First-principles data

Crystal & Case & Functional & Remark & Result \\
\hline
amorphous Al2O3 & holes trapped by the film itself & HSE06 & this method missed its lab check; a learned potential made the glass & std. dev. over sites, vertical level vs. VBM, +2 → +1 0.41 eV; std. dev. over sites, vertical level vs. VBM, +1 → 0 0.44 eV \\
Si$_3$N$_4$ glass & Rh-for-Si substitution & HSE06 & this method missed its lab check in oxides; a learned potential made the glass; often inside a band & std. dev. over sites, vertical level vs. VBM, -2 → -3 1.22 eV \\
SiO glass (atomic ratio Si:O = 33.3:66.7) & electrons trapped by the film itself & HSE06 & this method missed its lab check; a learned potential made the glass; HSE06 spreads holes too much in silica & std. dev. over sites, vertical level vs. VBM, -1 → 0 0.79 eV; std. dev. over sites, vertical level vs. VBM, -2 → -1 0.75 eV \\
SiNO glass (atomic ratio Si:N:O = 36.4:18.2:45.5) & O-on-N antisite & HSE06 & this method missed its lab check in oxides; a learned potential made the glass; HSE06 spreads holes too much in silica & std. dev. over sites, vertical level vs. VBM, 0 → +1 0.50 eV \\